Al2GaPAs2 (P3m1, trigonal), (11-20)-oriented surface, 7.9 Å slab; DFT-PBEsol; E_vac − E_VBM 5.37 eV
CoGa3 (P42/mnm), (100) surface, 9.4 Å film; DFT-PBE; surface formation energy 1.45 J m-2